## hexagonal MnTe
r²SCAN+rVV10 results
density-of-states mass of conduction electrons: 3.6 mₑ
conduction band effective density of states N_c at 300 K: 1.7e+20 cm⁻³
gap to the next-higher conduction band in the same spin channel: 0.83 eV
valence-band hole effective mass: 0.27 mₑ
hole density-of-states effective mass: 0.63 mₑ
300 K effective density of valence-band states N_V: 1.3e+19 cm⁻³
experiment: hole mass = 0.35 m_e (hexagonal, single crystal, 2.5e+17 carriers per cm³, 100 K, p-type, from thermopower and resistivity)

## Ag4AlAu (Cmmm, #65)
r²SCAN results
N(E_F) including spin-orbit coupling: 0.27 per eV per atom

## LaOSe2V (C2/m, #12)
r²SCAN results
Drude plasma energy ħΩ_p: 0.57 eV
rms band velocity at the Fermi level: 1.72 ×10⁵ m/s
bulk resistivity × electron mean free path: 358 ×10⁻¹⁶ Ω m²
minimum plasma frequency: 0.17 eV
largest principal plasma frequency: 0.73 eV
ρ × λ (best axis): 202 ×10⁻¹⁶ Ω m²

## Li3AsO4 (Pmn21)
r²SCAN results
elastic shear modulus: 40.9 GPa
modulus of elasticity: 103 GPa
Poisson's ratio σ: 0.26
density: 3.20 g cm⁻³
modulus of hydrostatic compression: 71.2 GPa
A_U: 0.05
experiment: density = 3.07 g/cm³ (orthorhombic, 288 K)

## CIr2Rh4Sc2 (I4/mmm, #139)
r²SCAN results
partial DOS of Sc 3d states at E_F per eV and Sc atom: 0.17
partial DOS of Rh 4d states at E_F per eV and Rh atom: 0.57
partial DOS of Ir 5d states at E_F per eV and Ir atom: 0.53
partial DOS of C 2p states at E_F per eV and C atom: 0.10

## Ag5Ba2Zn5 (Amm2, #38)
r²SCAN results
average volume per atom: 21.5 Å³ per atom

## IKO6Ti (P312, #149)
r²SCAN results
m_e*: 0.97 mₑ

## Br4Cl2Cs2W (C2/m, #12)
r²SCAN+U+rVV10 results
hole effective mass perpendicular to the ab plane: 1.7 mₑ
hole effective mass along a: 4.0 mₑ
hole effective mass along the b axis: 11 mₑ

## Ba3S5V (Pnma, #62)
r²SCAN+rVV10 results
enthalpy of formation: -2.04 eV/atom

## La2P3Rh4Ti (P-4m2, #115)
r²SCAN results
enthalpy of formation: -1.18 eV/atom

## Al2CdO6Si (C2/c, #15)
r²SCAN results
average net Bader charge per Cd atom: 1.39 e
average net Bader charge per Al atom: 2.59 e
average net Bader charge per Si atom: 3.32 e
average net Bader charge per O atom: -1.65 e

## BiLa3Te3 (R-3, #148)
r²SCAN+rVV10 results
electron mass m* in the basal (ab) plane: 0.61 mₑ
m_e* along c: 0.44 mₑ

## Y2HfO5 (C2/c)
r²SCAN shifted to the HSE06 gap results
direct absorption edge (α = 1 μm⁻¹): 6.40 eV
calculated onset energy in excess of the band gap E_g: 0.16 eV
direct absorption edge (α = 10 μm⁻¹): 6.71 eV
direct optical absorption coefficient α at λ = 589 nm: 0.00 per μm
η_max of an ideal 0.5 μm thick solar cell (direct transitions only): 0.0 %

## Na2Al2SiS6 (Cc)
r²SCAN shifted to the HSE06 gap results
direct absorption edge (α = 1 μm⁻¹): 4.83 eV
calculated onset energy in excess of the band gap E_g: 0.51 eV
direct absorption edge (α = 10 μm⁻¹): 5.43 eV
direct optical absorption coefficient α at λ = 589 nm: 0.00 per μm
η_max of an ideal 0.5 μm thick solar cell (direct transitions only): 0.0 %

## Ag5Au7 (C2/m)
r²SCAN results
average net Bader charge per Ag atom: 0.23 e
average net Bader charge per Au atom: -0.16 e

## CrITe2 (C2/m, #12)
r²SCAN+rVV10 results
unsigned quadrupole coupling constant (QCC) of I: 259 MHz
max. NQR freq. (I): 77.5 MHz